DFT results

With DFT-PBEsol, we obtain for hafnium zirconium tungsten nitride (HfZr3W2N6) (space group P-3m1) a volume of 11.2 Å3/atom.
With DFT-PBEsol, we obtain for sodium magnesium lanthanum antimonide (NaMg4LaSb4) (space group P2/m) a volume of 28.5 Å3/atom.